First-principles data

1. orthorhombic AlLu<sub>2</sub>Re<sub>2</sub> in Cmmm, orthorhombic: r2SCAN meta-GGA magnetic moment 0.00 μB per atom
2. triclinic As<sub>2</sub>CdGeK in P-1, triclinic: r2SCAN+rVV10 magnetic moment 0.00 μB per atom